First-principles data

## amorphous InGaZnO4 (cooled at 3 K/ps), Ga atom (bonded to 4 O; 2.43 Å from the defect) at interstitial H (charge -1; as a hydroxyl; nearest metals Ga at 2.4 Å, Zn at 2.5 Å, Zn at 2.6 Å, In at 2.7 Å and In at 2.8 Å)
HSE06 on r2SCAN geometries results
remark: such values missed their lab check; a learned potential made the glass; metals trap two of the electrons, and in HSE06 such forms are almost never as stable as charge +1; includes a lasting rearrangement of the glass
nuclear quadrupole coupling constant C_Q of ⁷¹Ga: -15.1 MHz

## (101)-oriented α-cristobalite SiO2 with a single-silanol surface concentration of 4.9 × 10¹⁴ cm⁻², Hf atom (in CH3Cl2HfO; bonded to O and 2 Cl, and to 2 O of the surface) of the adsorbed product of the step O-HfCl3* + MeOH → O-HfCl2(OMe)* + HCl (earlier: HfCl4 binds at O-H and loses Cl as HCl), coverage 0.61 × 10¹⁴ cm⁻²
HSE06 ΔSCF on r2SCAN+rVV10 geometries results
remark: its lab check passed, but had no case like this; its calibration, in a metal, may not carry over; the product may have lower forms; less sure for a transition metal in a compound
Hf 4f7/2 binding energy (referenced to the vacuum level of the adsorbate-free surface, calibrated to one measured line): 22.84 eV

## aminated monoclinic-phase HfO2(001) whose surface holds 3.8 bridging NH2 and 3.8 bridging OH per nm², etch step *Hf + *OH + HI(g) → *Hf-I + H2O(g) (HI turning OH into H2O), cell area 1.06 nm²
transition-state theory on HSE06-D3(BJ)//r2SCAN+rVV10 results
remark: not checked against measurements; the products lie above the transition state; the surface is metastable, as it has a lower form
log10 of the reaction rate per free site (s⁻¹) from the gas at 1 Torr and 600 °C: 4.2
log10 of the surface reaction rate constant in s⁻¹ at 25 °C, from the adsorbed state: 11.3
log10 of the surface reaction rate constant in s⁻¹ at 250 °C, from the adsorbed state: 11.6
log10 of the surface reaction rate constant in s⁻¹ at 600 °C, from the adsorbed state: 11.7

## clean Ir(111), surface Ir atom (bonded to 9 Ir, and to O of the adsorbate; level with the adsorbate-free surface's top heavy atom) beside reacted SOCl2 (split into OS (on Ir) and 2 × Cl (on Ir)), coverage 0.98 × 10¹⁴ cm⁻²
r2SCAN on r2SCAN+rVV10 geometries results
remark: other products may be lower
ground-state partial charge on Ir from Bader analysis: 0.22 e
q_Bader(Ir) with the core hole (hole charge included): 0.04 e